Simulation summary

## Tl2SBr5Cl (space group I4mm)
HSE results
remark: doubtful: the cell and its end members may not have kept one structure
formation energy referenced to the Fm3̄m phases of Tl₂SCl₆ and Tl₂SBr₆: 1.717 meV/atom